First-principles data

Crystal & Case & Method & Remark & Isotropic hyperfine coupling constant of ¹⁷⁷Hf [MHz] & ¹⁷⁷Hf anisotropic hyperfine parameter b (A∥ = a + 2b) [MHz] \\
\hline
monoclinic hafnia & complex formed by a substitutional indium impurity at the hafnium site and a substitutional aluminum impurity at the hafnium site, charge -1, spin 1/2, about C1 symmetry, nucleus: Hf with 7 O at 2.07 to 2.21 Å, 3.13 Å from the atom with the most spin & HSE06 hybrid DFT & this charge is never the stable one; the isotropic part lacks core polarization & -7.64 & -0.32 \\